Task: estimate the r2SCAN+rVV10 result for BiSn4TeSe2 (No. 10).
Answer: ε1 at 633 nm -15 and optical dielectric constant (imaginary part, 633 nm) 42

Task: estimate the r2SCAN+SOC result for VMoPt6 (C2/m).
Answer: magnetocrystalline anisotropy coefficient 0.59 MJ/m³ and E_MCA 0.44 meV per magnetic atom

Task: estimate the DFT (r2SCAN) result for MnPd14Sb (No. 123).
Answer: max. atomic-sphere spin moment ms 4.23 Bohr magnetons

Q: What does hybrid DFT (HSE06) give for Pb2CuO2BrCl (No. 8)?
A: The calculated band gap is 2.1 eV.